| formula | symmetry | case | theory | distance from P to its nearest atom (at the core, charge 0) [Å] | Löwdin charge of P (at the core, charge 0) [e] | distance of its best site from the core's centre (charge 0) [Å] | excess Voronoi volume of its best site in the clean core (charge 0) [%] |
|---|---|---|---|---|---|---|---|
| GaAs | F-43m, cubic | P substituting for Ga at the As core of a 30° Shockley partial, Burgers vector 1/6⟨112⟩, line along ⟨110⟩, glide plane (111), core structure: glide set, with its core atoms paired along the line, one defect per 16.0 Å of line | r²SCAN | 2.41 | 0.13 | 1.8 | 8.4 |